Formula & Method & Result \\
\hline
Σ19(331) Ir GB with V_Ir at the large-volume site & r2SCAN & GB segregation energy E$_{seg}$ per defect -1.46 eV; γ$_{GB}$ 1.46 J/m2; grain boundary excess volume 0.328 angstrom \\
S-doped Cu Σ27(115) grain boundary (open substitutional site) & PET-MAD (a learned potential, grain ang: 16, relaxed ang: 11) & GB segregation energy E$_{seg}$ per defect 0.0200 eV; γ$_{GB}$ 0.8 J/m2; grain boundary excess volume 1.25 angstrom \\
Ir Σ11(113) grain boundary with P at interstitial site 1 and H substituted at the tight site & r2SCAN & GB segregation energy E$_{seg}$ per defect -1.09 eV; γ$_{GB}$ -2.25 J/m2; grain boundary excess volume 1.48 angstrom \\
Ru grain boundary on (11$\bar{2}$4) with interstitial hole 2 occupied by S & r2SCAN (VASP, on a learned potential's structure, coarse mesh) & GB segregation energy E$_{seg}$ per defect -1.92 eV; γ$_{GB}$ 1.04 J/m2 \\
C-doped Ru (10$\bar{1}$4) GB (model 2, interstitial site 1) & r2SCAN (VASP, on a learned potential's structure, cutoff ev: 450, mesh ang: 32, semicore: True) & GB segregation energy E$_{seg}$ per defect -1.71 eV \\
a Σ19(331) grain boundary in Ir with P in hole 1 & PET-MAD (a learned potential) & GB segregation energy E$_{seg}$ per defect -1.58 eV; γ$_{GB}$ -0.26 J/m2; grain boundary excess volume 0.758 angstrom \\
2-fold supercell of the molybdenum Σ7(123) grain boundary with the atom at the tight site removed & LDA (VASP, on a learned potential's structure) & GB segregation energy E$_{seg}$ per defect -1.68 eV; γ$_{GB}$ 2.583 J/m2 \\
Σ5(210) boundary in copper modeled in a 2-fold cell with an interstitial carbon impurity at site 1 & r2SCAN (our DFT code, on a learned potential's structure, coarse mesh) & GB segregation energy E$_{seg}$ per defect -0.91 eV; γ$_{GB}$ 0.49 J/m2 \\
Σ9(221) grain boundary in Cu with C in hole 1 and C in hole 3 and O for its roomy atom & r2SCAN & GB segregation energy E$_{seg}$ per defect -0.77 eV; γ$_{GB}$ -1.07 J/m2; grain boundary excess volume 1.35 angstrom \\
Σ13(134) boundary in iridium with carbon occupying interstice 3 and with fluorine and nitrogen replacing the host atoms at the loose and tight sites respectively & r2SCAN (our DFT code, on a learned potential's structure, grain ang: 11.5, mesh ang: 24) & GB segregation energy E$_{seg}$ per defect -1.39 eV; γ$_{GB}$ 0.11 J/m2 \\
Co Σ19(331) GB with interstitial N at site 1 & r2SCAN (our DFT code, grain ang: 15, mesh ang: 32, relaxed ang: 10) & GB segregation energy E$_{seg}$ per defect -0.83 eV \\
(10$\bar{1}$3) GB in Ru with C, O and C interstitials at sites 1, 2 and 3 respectively & PET-MAD (a learned potential) & GB segregation energy E$_{seg}$ per defect -0.58 eV; grain boundary excess volume 0.845 angstrom \\